Calculated properties

Formula, System, Method, Summed spin population Σρ(Mg) [electrons], Summed spin population Σρ(O) [electrons], Summed spin population Σρ(Zr) [electrons]
B1 MgO, "zirconium replacing magnesium (ZrMg), charge +1, spin 1/2, about D4h symmetry", PBEsol on HSE06 geometries, 0.07, 0.28, 0.64